Calculated properties

r2SCAN run on Nb4KSi8N16 (P-6m2, no. 187) finished: density = 3.91 g/cm³, energy above competing phases = 59 meV/atom, cohesive energy = 6.04 eV/atom
r2SCAN run on double perovskite RhZnLa2O6 finished: formation energy = -2.50 eV per atom
r2SCAN run on ZnPt14Ge(0001) slab (R3m, no. 160) finished: surface energy = 1.40 J/m²
r2SCAN run on Al3SbO7 (P-1, no. 2) finished: formation energy = -2.72 eV per atom
r²SCAN+D4 run on 2H-tantalum disulfide (P6_3/mmc, no. 194) finished: bulk modulus = 49 GPa
r2SCAN run on VHf15Mg15LaB64 (P6/mmm, no. 191) finished: volume = 9.9 Å³ per atom
r2SCAN run on PtNi2Hf(100) slab (P4/mmm, no. 123), without spin polarization finished: surface energy = 2.44 J/m²
r²SCAN+rVV10 run on Bi2GaIn (I-42d, no. 122) finished: density = 7.23 g/cm³, energy above competing phases = 6 meV/atom, cohesive energy = 2.69 eV/atom, states at Fermi level = 0.04 per eV per atom
r²SCAN+rVV10 run on ScNa3Cl6 (P1, no. 1) finished: magnetic moment = 0.00 μB per atom
r2SCAN run on ZrSc7Ca4O16 (Pmc2_1, no. 26) finished: bulk modulus = 158 GPa
r²SCAN+D4 run on V2O5 (vanadium pentoxide) (C2/m, no. 12) finished: exfoliation energy = 10.6 meV/Å²
r²SCAN+D4 run on TiAu2Te6 (P-31m, no. 162) finished: volume = 26.6 Å³ per atom
r2SCAN run on Sm2Li2Ge3 (Cmcm, no. 63) finished: shear modulus = 53 GPa, Young's modulus = 127 GPa
r2SCAN run on infinite-layer FeBaO2 finished: bulk modulus = 109 GPa
r²SCAN+rVV10 run on As2S9 (C2221) finished: magnetic moment = 0.00 μB per atom
r2SCAN run on CaSc2Te4 (Pnma) finished: bulk modulus = 48 GPa
r2SCAN run on Rh2W (Immm, no. 71) finished: formation energy = -0.18 eV per atom
r2SCAN run on Fe2MnS4 (I-4, no. 82) finished: formation energy = -0.67 eV per atom
the study of adsorption in HSE06+D4 (starting from r²SCAN's structures) run on Pt8PTe7 (Cm), (001) surface (remark: on one of two sides that nearly tie) finished: adsorption energy of CO by HSE06+D4 = -0.26 eV, adsorption energy of H less that of CO by HSE06+D4 = -0.06 eV
r2SCAN run on AlMo2B2 (Pmmn, no. 59) finished: mean surface energy of the equilibrium shape = 2.29 J/m², share of the equilibrium shape on its main form of face = 48 %, flatness of the equilibrium shape = 1.23, elongation of the equilibrium shape = 1.03, sphericity of the equilibrium shape = 0.91, formation energy of a 5 nm particle = -0.286 eV per atom
r2SCAN run on TbFeSi (P4/nmm) finished: density = 7.37 g/cm³, energy above competing phases = 53 meV/atom, states at Fermi level = 0.77 per eV per atom
r2SCAN run on ZnAgF4 (Pc, no. 7) finished: bulk modulus = 75 GPa
r²SCAN+rVV10 run on NaOH·H2O (Pbca, no. 61) finished: exfoliation energy = 22.3 meV/Å²
r2SCAN run on AgSn2Te3 (P4/mmm), (110) surface finished: surface energy = 0.26 J/m²